DFT results

Calculations on beryllium at the carbon position (BeC) in dry ice (CO2) with the study of a defect in DD-RSH-CAM (with r²SCAN+rVV10's lattice and size correction) yield a DD-RSH-CAM donor ionization energy of 7.43 eV, a defect acceptor ionization energy E_A − E_V from DD-RSH-CAM of 5.26 eV and a DD-RSH-CAM energy separation between the deepest defect level and the nearer of the VBM and CBM of 5.26 eV.

With r2SCAN, we obtain for Ca3Pd4Si4N3 (#139) a theoretical band-gap energy of 0.00 eV.

With r2SCAN, we obtain for Tm2PdAs (#11) a bulk modulus K of 97 GPa.

Calculations on the (10-11) ScAsO3 surface (#160) with r2SCAN (remark: may be polar) yield a γ_surf of 1.73 J m⁻².